First-principles data

monoclinic CaHo2Ni2 in C2/m, #12; DFT (r2SCAN); mass density 6.98 g/cm^3; DOS at the Fermi level 0.76 per eV per atom
Th2GeSi3 in Imm2; r2SCAN+rVV10; mass density 8.22 g/cm^3; signed distance to the hull of all other phases (positive above) 53 meV atom⁻¹; cohesive energy Ec 5.84 eV atom⁻¹; DOS at the Fermi level 0.68 per eV per atom
stannite-type CuZn2GaSe4; r2SCAN+rVV10; mass density 5.48 g/cm^3; signed distance to the hull of all other phases (positive above) 4 meV atom⁻¹; cohesive energy Ec 3.36 eV atom⁻¹
Cs3Ir2Br9 in P-3m1; r2SCAN+rVV10; mass density 5.74 g/cm^3; signed distance to the hull of all other phases (positive above) 86 meV atom⁻¹; cohesive energy Ec 3.26 eV atom⁻¹
tetragonal ZrCuSiAs in P4/nmm, #129; DFT (r2SCAN); mass density 6.62 g/cm^3; signed distance to the hull of all other phases (positive above) 14 meV atom⁻¹; cohesive energy Ec 4.96 eV atom⁻¹; DOS at the Fermi level 0.15 per eV per atom
orthorhombic YPd2Si in Pnma, #62; DFT (r2SCAN); mass density 7.82 g/cm^3; signed distance to the hull of all other phases (positive above) -12 meV atom⁻¹; cohesive energy Ec 5.25 eV atom⁻¹; DOS at the Fermi level 0.36 per eV per atom
triclinic InTiSBr5 in P-1, #2; r2SCAN+rVV10; mass density 4.32 g/cm^3; signed distance to the hull of all other phases (positive above) 19 meV atom⁻¹; cohesive energy Ec 3.44 eV atom⁻¹
cubic Fe2BeSi in Fm-3m, #225, non-spin-polarized; DFT (r2SCAN); mass density 6.50 g/cm^3; cohesive energy Ec 4.58 eV atom⁻¹; DOS at the Fermi level 1.061 per eV per atom
tetragonal TlCuO in I-4m2, #119; r2SCAN+rVV10; mass density 8.63 g/cm^3; signed distance to the hull of all other phases (positive above) 30 meV atom⁻¹; cohesive energy Ec 3.69 eV atom⁻¹
triclinic AsClF4 in P1, #1; r2SCAN+rVV10; mass density 2.89 g/cm^3; signed distance to the hull of all other phases (positive above) 44 meV atom⁻¹; cohesive energy Ec 3.25 eV atom⁻¹
tetragonal Ra3ZrO5 in P4/mmm, #123; DFT (r2SCAN); mass density 8.13 g/cm^3; signed distance to the hull of all other phases (positive above) 7 meV atom⁻¹; cohesive energy Ec 5.79 eV atom⁻¹
monoclinic Rb2BaCaF6 in P2_1, #4; DFT (r2SCAN); mass density 3.81 g/cm^3; cohesive energy Ec 4.73 eV atom⁻¹
MoTeO6 in R-3; r2SCAN+D4; mass density 5.59 g/cm^3; signed distance to the hull of all other phases (positive above) 54 meV atom⁻¹
LaThSiI in P3m1; DFT (r2SCAN); mass density 6.82 g/cm^3; signed distance to the hull of all other phases (positive above) 188 meV atom⁻¹; cohesive energy Ec 4.90 eV atom⁻¹; DOS at the Fermi level 0.34 per eV per atom
tetragonal BaSc3Sb in I4/mmm, #139; r2SCAN+rVV10; mass density 4.40 g/cm^3; signed distance to the hull of all other phases (positive above) 71 meV atom⁻¹; cohesive energy Ec 4.09 eV atom⁻¹; DOS at the Fermi level 0.80 per eV per atom
hexagonal HfBe2 in P6/mmm, #191; DFT (r2SCAN); mass density 8.33 g/cm^3; signed distance to the hull of all other phases (positive above) 3 meV atom⁻¹; cohesive energy Ec 4.85 eV atom⁻¹; DOS at the Fermi level 0.49 per eV per atom; vs experiment: density 8.322 g/cm³ (X-ray density)